[ωB97X-D3(BJ)] gas-phase ligand exchange via proton transfer IrCl3 + HN(CH3)2 → Ir(N(CH3)2)Cl2 + HCl: reaction entropy at 298 K and 1 bar = -38.0 J/(mol K), zero-point contribution to the reaction enthalpy = -11.4 kJ/mol
[a mean-field microkinetic model on rev-vdW-DF2 (worse than guessing on published processes)] Ir(acac)3/O3 thermal ALD of Ir on the Ir(211) substrate with an extra H2 step ending each cycle, doses: 10 Pa for 2 s then 100 Pa for 10 s then 100 Pa for 10 s, with 5 s purges, acac: acetylacetonate (remark: this model missed its lab check; every site acts as a step edge in the model; the model has no sink for the precursor's carbon, so any that stays limits growth; no growth of Ir; that may be false, as this functional puts deposition too far uphill): net Ir growth per cycle (100 °C) = 0.00 atoms/nm²
[r2SCAN meta-GGA] amorphous-phase Ga2O3, Ga atom (bonded to 5 O; 2.59 Å from the defect) at interstitial H (charge -1; as a hydroxyl; nearest metals Ga at 2.4 Å, Ga at 2.4 Å, Ga at 2.6 Å, Ga at 2.6 Å and Ga at 2.6 Å) (remark: not checked against measurements; a learned potential made the glass; metals trap two of the electrons; includes a lasting rearrangement of the glass; without the cell's charged background, about 0.2 eV higher per unit of positive charge; with the core hole its sign may differ): initial-state Ga 1s binding-energy shift (relative to its element's mean in the defect-free film) = 0.14 eV, initial-state Ga 1s binding-energy shift (relative to the same atom without the defect) = 0.07 eV
[HSE06 hybrid DFT] Si dangling bond (backed by one Ge, one O and one Si) with Sb in place of the Si near the interface of HfO2/SiO2 on Si0.5Ge0.5(001) strained to Si, 0.6 Å inside Si0.5Ge0.5 from interface 1, the top Si0.5Ge0.5 (001) surface capped by SiO2 (remark: one site in one model; one charge is only metastable; this method missed its lab check): transition level above valence band of Si0.5Ge0.5 (0/-1) = 1.08 eV, transition level above valence band of Si0.5Ge0.5 (0/-2) = 1.01 eV, transition level above valence band of Si0.5Ge0.5 (-1/-2) = 0.93 eV
[detailed balance with unit sticking on rev-vdW-DF2] adsorbed CH3CH2CH3 on Co/Si-terminated CoSi2(110) (remark: this method missed its lab check on binding energies): log10 of the desorption rate constant in s⁻¹ (200 °C) = 11.6, log10 of the desorption rate constant in s⁻¹ (300 °C) = 12.2, log10 of the desorption rate constant in s⁻¹ (400 °C) = 12.5
[LAK on r2SCAN geometries] amorphous Ga-Zn mixed oxide with a molar Ga-to-Zn ratio of 2:1, O atom (bonded to 2 Ga and 2 Zn at 1.87 to 2.14 Å), pristine, quenched model 7 (remark: such values missed their lab check; a learned potential made the glass): quadrupole coupling C_Q of ¹⁷O = 2.45 MHz
[rev-vdW-DF2] elementary step SiH3Cl* → SiH2Cl* + H* on NiSi(111) (Ni/Si termination) precovered with 1.9 cyclopentadienyl (Cp) per nm², 1.54 nm² surface supercell (remark: not checked against measurements; an adsorbed state may be short-lived): reaction energy (each species adsorbed separately) = -1.15 eV
[ωB97M-V//r2SCAN+rVV10] CO/4H-SiC(11-20) (bare), non-dissociative adsorption, θ = 0.93 nm⁻² (remark: the same calculation in r2SCAN+rVV10 missed its lab check): adsorption energy (negative if bound) = -1.02 eV
[binary-encounter-Bethe (BEB) theory on G0W0 levels//ωB97X-D3(BJ)] gaseous Al(OH)2, name: dihydroxoaluminium (remark: not checked against measurements): total electron-impact ionization cross section at 10 eV = 0.199 Å², total electron-impact ionization cross section at 12 eV = 0.441 Å², total electron-impact ionization cross section at 15 eV = 1.26 Å², total electron-impact ionization cross section at 20 eV = 2.74 Å², total electron-impact ionization cross section at 30 eV = 4.80 Å², total electron-impact ionization cross section at 50 eV = 6.57 Å²
[r2SCAN+rVV10] normal Ga–O bond near the interface of SiO2 with the polar faces of GaN, 0.0 Å into the GaN from interface 1, the Ga face, (0001), of GaN against SiO2, total charge 0, reaction: Ga-O + H2 → Ga-H + H-O (remark: one path at one site in one model; an end point may not be fully relaxed; not checked against measurements): forward barrier = 0.12 eV, reverse barrier = 0.94 eV, reaction energy (final less initial state) = -0.82 eV
[DD-PBE0 on HSE06 geometries] zircon-type hafnium silicate, F–N defect pair (FO–NO), charge -1, spin 1/2, about Cs symmetry, nucleus: O with 1 Si at 1.66 Å and 2 Hf at 2.14 Å, 2.7 Å from the atom with the most spin (remark: this charge is never the stable one): isotropic ¹⁷O hyperfine coupling a = -82.2 MHz, axial ¹⁷O hyperfine coupling b (A∥ = a + 2b) = -11.1 MHz, quadrupole coupling eQVzz/h of ¹⁷O = -2.61 MHz, net spin on the atom (in its Voronoi cell) = 0.085 electrons
[rev-vdW-DF2] bare rutile TiO2(110), ordered monolayer of the sulfonic acid C6H6O3S (R-SO3H → RSO3* + H*, R = phenyl, H* on a surface anion), 3.49 molecules per nm², 2 per cell (remark: this kind of calculation missed its lab check; sensitive to the slab's thickness; such tilts were far too large): mean tilt of the tails from the surface normal = 38 degrees
[HSE06 hybrid DFT] ordered ZnSe0.25S0.75 (#215), Se-site Sn (SnSe), ordered alloy: distance from the Sn atom to its nearest neighbour, S (charge +4) = 2.54 Å, displacement of the Sn atom from the lattice site (charge +4) = 1.71 Å, distance from the Sn atom to its nearest neighbour, Zn (charge +1) = 2.71 Å, displacement of the Sn atom from the lattice site (charge +1) = 0.00 Å, distance from the Sn atom to its nearest neighbour, Zn (charge 0) = 2.56 Å, displacement of the Sn atom from the lattice site (charge 0) = 0.02 Å
[LAK on r2SCAN geometries] amorphous Ga-Zn oxide (Ga:Zn = 1:2), O atom (bonded to 1 Ga and 3 Zn; 3.34 Å from the defect) at interstitial H (charge -1; as a hydroxyl; nearest metals Zn at 2.2 Å, Zn at 2.4 Å, Zn at 2.4 Å, Zn at 2.5 Å and Zn at 2.6 Å) (remark: such values missed their lab check; a learned potential made the glass; metals trap two of the electrons, and in HSE06 such forms are almost never as stable as charge +1; includes a lasting rearrangement of the glass): quadrupole coupling C_Q of ¹⁷O = -2.38 MHz
[harmonic transition-state theory on rev-vdW-DF2] reaction Ru(chd)(CO)3* → Ru(chd)(CO)2* + CO* on Ru/Si-terminated CsCl-type RuSi(110), chd: 1,3-cyclohexadiene (remark: this method missed its lab check on barriers): log10 of the forward rate constant in s⁻¹ (200 °C) = 10.0, log10 of the forward rate constant in s⁻¹ (300 °C) = 10.5, log10 of the forward rate constant in s⁻¹ (400 °C) = 10.9, log10 of the backward rate constant in s⁻¹ (300 °C, per site at unit coverages) = -0.5, log10 of the reaction probability per collision from the gas (300 °C) = 0.0
[RPBE on rescaled r2SCAN geometries] AuSn (P63/mmc), cleavage on the (10-10) plane, NiAs-type structure, cut between atomic planes 1.26 Å apart, with Sn outermost on both sides (remark: not checked against measurements): relaxed work of separation (both faces together, in the 1×1 cell) = 0.772 J/m², rigid work of separation (both faces together, unrelaxed) = 0.855 J/m², peak traction (in rigid separation, estimated at r2SCAN's peak opening) = 6.41 GPa
[binary-encounter-Bethe (BEB) theory on G0W0 levels//ωB97X-D3(BJ)] gaseous MoCl(OEt), name: chloro(ethoxo)molybdenum (remark: not checked against measurements): total electron-impact ionization cross section at 8 eV = 0.00857 Å², total electron-impact ionization cross section at 10 eV = 0.435 Å², total electron-impact ionization cross section at 12 eV = 1.26 Å², total electron-impact ionization cross section at 15 eV = 3.45 Å², total electron-impact ionization cross section at 20 eV = 7.25 Å², total electron-impact ionization cross section at 30 eV = 12.3 Å²
[HSE06 + transition-state theory with a kT/h prefactor] threefold-coordinated N with a dangling bond (bonded to three Ga) near SiO2/Al0.25Ga0.75N interfaces on polar Al0.25Ga0.75N faces, 1.0 Å into the Al0.25Ga0.75N from interface 2, the N face, (000-1), of Al0.25Ga0.75N against SiO2, total charge 0, reaction: N-H + H′2 → N-H′ + HH′ (remark: one path at one site in one model; not checked against measurements): log10 of the zero-point-corrected forward rate per second (at 125 °C) = -31.5, log10 of the zero-point-corrected forward rate per second (at 400 °C) = -13.2, log10 of the zero-point-corrected reverse rate per second (at 125 °C) = -31.5, log10 of the zero-point-corrected reverse rate per second (at 400 °C) = -13.2
[transition-state theory on rev-vdW-DF2//r2SCAN+rVV10] otherwise H-terminated InN(0001), reaction SiH2Cl2(g) + NH2* → NH(SiH2Cl)* + HCl(g) (exchange with a surface group; the two bonds swap partners) at a surface In atom, H on 3 of every 4 surface atoms, including a neighbouring In, 1.30 nm² slab cell (remark: not checked against measurements; a higher saddle may lie on the way; the products lie above the transition state; the saddle may be that of another motion; the surface rearranged as it relaxed): log10 of the rate of crossing the barrier in s⁻¹ (from the gas at 1 Torr, per free site, 400 °C) = 2.8, log10 of the rate of crossing the barrier in s⁻¹ (from the gas at 1 Torr, per free site, 550 °C) = 2.8, log10 of the rate of crossing the barrier in s⁻¹ (from the gas at 1 Torr, per free site, 700 °C) = 2.8, log10 of the rate constant of crossing the barrier in s⁻¹ (from an intermediate, 400 °C) = 0.7, log10 of the rate constant of crossing the barrier in s⁻¹ (from an intermediate, 550 °C) = 3.1, log10 of the rate constant of crossing the barrier in s⁻¹ (from an intermediate, 700 °C) = 4.8
[DFT-LDA] a parallel bilayer of MgBr2 in AbC CaB stacking, sites lettered from the bottom, anions in capitals (remark: not checked against measurements): energy relative to AbC AbC stacking = 42.07 meV per unit cell, interlayer spacing between the facing atomic planes = 3.755 Å
[r2SCAN on r2SCAN+rVV10 geometries] Mo(110) (clean surface), C atom (bonded to 3 H and N; one of 4 alike) of intact adsorbed Hf(NEtMe)4, at a coverage of 0.65/nm²: Bader charge of C (ground state) = 0.30 e, Bader charge of C (with the core hole, counting its charge) = -0.80 e, adsorbate's gain of Bader electrons with the core hole (which overstates the charge transfer) = 0.55, range of the initial-state C 1s shifts over the like atoms (highest less lowest) = 0.39 eV
[r2SCAN+rVV10] α-cristobalite SiO2(101) with a single-silanol density of 4.9 nm⁻², reaction O-GaEt2* + NH2 → O-GaEt(CH2CH2)* + NH3 (hydrogen abstraction by a radical; following O-H* + GaEt3 → O-GaEt2* + C2H6; the grafted Ga is bonded to one O and one OH of the surface), 1.63 nm² surface cell (remark: not checked against measurements; depends by tenths of an eV on whether the radical is hydrogen-bonded; depends on whether the radical takes a hydrogen bond): activation barrier (from the adsorbed state) = 0.15 eV, transition-state energy (relative to the separated reactants) = -0.41 eV, reverse barrier (from the adsorbed products) = 0.83 eV, overall barrier (largest rise from any state to a later one, desorption included) = 0.69 eV
[r2SCAN on HSE06 geometries] InGaZnO4 (IGZO) (#10), missing O atom (VO), row-wise Ga/Zn order, charge q = +1, spin S = 1/2, site: O (neighbors 3 In and 1 Zn, d_avg = 2.12 Å), symmetry ≈ Cs (remark: this charge is never the stable one): net spin on all the Ga atoms = 0.02 electrons, net spin on all the In atoms = 0.39 electrons, net spin on all the O atoms = 0.48 electrons, net spin on all the Zn atoms = 0.10 electrons
[DD-r2SCAN] GaAs (gallium arsenide), C interstitial (C_i), N↑ − N↓ equivalent to 1 μB at q = +1 and 2 μB at q = 0, higher-lying local minimum at q = +1 (remark: the spin is unsure; such barriers missed their lab check, and real ones can be far lower): classical capture barrier from the configuration-coordinate curves (electron capture at charge +1) = 1.31 eV, Marcus capture barrier (electron capture at charge +1) = 1.95 eV, Marcus capture barrier (hole capture at charge 0) = 0.00 eV
[TASK] near-interface O vacancy in Si4O5N2/Si(001), depth in a-Si4O5N2 = 4.7 Å, relative to interface 1 (remark: one site in one model; the defect moves or rebonds away from this site; its rebonding leaves an atom further out short of a bond; the same calculation in HSE06 missed its lab check): transition level above valence band of Si (+1/0) = 0.10 eV
[ωB97M-V/SMD//B3LYP-D4] reaction H2O2 + Si(OH)3(Si(GeH3)(SiH3)2) ⟶ H2O + Si(OH)3(OSi(GeH3)(SiH3)2) (aqueous), pure water as a continuum only, non-dissociated solutes at 1 mol/L (remark: checked against only a few measurements): Gibbs energy of reaction at 25 °C = -512.8 kJ/mol, electronic energy of reaction = -526.6 kJ/mol
[rev-vdW-DF2 on r2SCAN+rVV10 geometries] vitreous CaMgSi2O6, reaction Si-O + NH3 → Si-NH2 + H-O of one molecule with one Si-O bond, for cleavage of one typical Si–O bond of length 1.68 Å, Si center bound to 4 O, departing O bound to 2 Si and 1 Ca, angles at O of 89° and 124° to the bond (remark: not checked against measurements; a learned potential made the glass; other bonds change too; the search is unsure in glasses with a metal; includes a lasting rearrangement of the glass): energy of the molecule beside the bond before it reacts (relative to the free gas and the empty glass) = 1.42 eV
[rev-vdW-DF2] the reaction BH3* + Cl* → BH2* + HCl* on W(110): B-H distance in the transition state (breaking bond) = 1.98 Å, H-Cl distance in the transition state (forming bond) = 1.38 Å, magnitude of the transition state's imaginary frequency (rigid slab) = 262 cm-1, net Bader charge on the adsorbate in the transition state = -0.85 e, zero-point correction to the forward barrier = -0.13 eV
[HISS] V_Al defect in the interface region of Al2O3 on Al0.25Ga0.75N(0001), 6.0-Å depth in Al0.25Ga0.75N relative to interface 1, (0001) (Ga-polar) Al0.25Ga0.75N face adjoining Al2O3, bonded to 4 N atoms (remark: one site in one model; a metastable level in HSE06; a broken-symmetry spin state; the same calculation in HSE06 missed its lab check): transition level above valence band of Al0.25Ga0.75N (+1/0) = 1.64 eV
[binary-encounter-Bethe (BEB) theory on G0W0 levels//ωB97X-D3(BJ)] gaseous NbF5(py), name: pentafluoro(pyridine)niobium (remark: not checked against measurements): electron-impact ionization rate coefficient (Maxwellian electrons, kT = 2 eV) = 1.9e-16 m³/s, electron-impact ionization rate coefficient (Maxwellian electrons, kT = 3 eV) = 2.1e-15 m³/s, electron-impact ionization rate coefficient (Maxwellian electrons, kT = 5 eV) = 1.8e-14 m³/s, electron-impact ionization rate coefficient (Maxwellian electrons, kT = 10 eV) = 1.2e-13 m³/s
[ωB97M-V/SMD//B3LYP-D4] the aqueous cleavage of the Sc-N bond of ScCl2(H2O)-NHSc(OH)2(H2O) (a cluster model of ScN) by F⁻, 3 further explicit waters, etchant at 1 mol/L, a path on which the metal first binds the new group (remark: this method missed its lab check; the change with temperature is unreliable; the metal has fewer neighbors than in many solids, so may react far more easily than its film; the metal may hold too few waters; ωB97M-V's barriers on metals are below measured ones; forms with a further bridge, which can be much lower, were left out): Gibbs energy barrier at 80 °C (largest rise from the reactants or any minimum reached first) = 64.8 kJ/mol, log10 of the Eyring rate per bond in s⁻¹ (80 °C, 1 mol/L of etchant) = 3.3
[HSE06 hybrid DFT] Si3N4 capped with SiO2, Si atom (bonded to 2 O at 1.61 to 1.64 Å, 1 N at 1.70 Å and 1 Si at 2.42 Å; 1.3 Å from the defect's centre; 0.1 Å into the amorphous Si3N4 from the interface) at an O vacancy (charge -1; spin moment 1 μB; 0.3 Å into the amorphous Si3N4 from the interface) in a stack (remark: one small model of the interface; the carrier is trapped on other atoms nearby): intrinsic-atomic-orbital (IAO) charge of Si (ground state) = 1.35 e